Calculated properties

| compound | case | theory | remark | C_Q(¹¹⁵In) [MHz] |
|---|---|---|---|---|
| amorphous InGaZnO4 with a low mass density of 5.53 g cm⁻³ | In atom (bonded to 5 O; to 6 O without the defect; 2.41 Å from the defect) at an O vacancy (charge 0; the missing O was bonded to 3 In and 1 Ga; nearest metals In at 1.7 Å, Ga at 1.8 Å, In at 2.4 Å, In at 2.6 Å and Zn at 3.3 Å) | LAK on r2SCAN geometries | such values missed their lab check, which had only other elements; a learned potential made the glass | -198 |